Computed values

the reaction RhCl(CO)2* → Rh(CO)2* + Cl* on Rh(211) precovered with 7.5 NH per nm², 1.07 nm² cell
functional: rev-vdW-DF2
remark: the layer rearranges into a higher form than its reference, and a lower one may exist
TS Rh···Cl distance (bond cleavage): 2.72 angstrom
ν<sub>imag</sub> of the transition state (magnitude, slab frozen): 44 cm^-1
net charge on the adsorbate at the saddle point (Bader partitioning): -0.80 e
ZPE(TS) − ZPE(reactant state): -0.01 eV

Cl loss from adsorbed RhCl(CO)<sub>2</sub> to give Rh(CO)<sub>2</sub>* and Cl* on the Al/Rh termination of RhAl(110) after preadsorption of 3.0 CH<sub>3</sub>CH(CH<sub>2</sub>)CH<sub>3</sub>/nm², cell cross-section 1.01 nm^2
functional: rev-vdW-DF2
TS Rh···Cl distance (bond cleavage): 2.99 angstrom
ν<sub>imag</sub> of the transition state (magnitude, slab frozen): 33 cm^-1
net charge on the adsorbate at the saddle point (Bader partitioning): -1.49 e
ZPE(TS) − ZPE(reactant state): -0.03 eV